Simulation summary

## thermal ALD of NbSi2 on Si-terminated NbSi2(10-12) from NbH3Cp2, then SiH3Cl, doses: 10 Pa for 2 s then 100 Pa for 10 s, with 5 s purges
a mean-field microkinetic model on RPBE//rev-vdW-DF2 (worse than guessing on published processes) results
remark: this model missed its lab check; the model has no sink for the precursor's carbon, so any that stays limits growth; saturation is unsure, as dense layers rebuild the surface; no growth of NbSi2; that may be false, as this functional puts deposition too far uphill
net Nb growth per cycle (100 °C): 0.00 atoms/nm²
net Si growth per cycle (100 °C): 0.00 atoms/nm²
net Nb growth per cycle (200 °C): 0.00 atoms/nm²
net Si growth per cycle (200 °C): 0.00 atoms/nm²
net Nb growth per cycle (300 °C): 0.00 atoms/nm²
net Si growth per cycle (300 °C): 0.00 atoms/nm²